First-principles data

Formula, Case, Theory, Shortest Ag-Rh distance [Å], Bader charge of the Ag solute [e], "Expansion normal to the boundary, relative to the clean one [Å]"
silver at the (001) twist boundary (Σ5) of fcc rhodium, "solute in place of Rh, solute density per area 2.77 nm⁻²", r2SCAN meta-GGA, 2.78, 0.08, 0.05